When K2Ag2GeSe4 (orthorhombic) is measured, the density is 4.56 g/cm³ (X-ray density). According to DFT (r2SCAN), K₂Ag₂GeSe₄ in #15 has a density of 4.51 g/cm³, an energy above competing phases of 12 meV/atom and a cohesive energy of 3.12 eV/atom.
According to r²SCAN+rVV10, Na2AuAs in Cmcm has a density of 6.01 g/cm³ and a cohesive energy of 2.84 eV/atom.